Q: What does PBE give for ordered CdS₀.₈Se₀.₂ in R3m, no. 160?
A: The hole mass (harmonic mean over directions) is 0.338 m_e.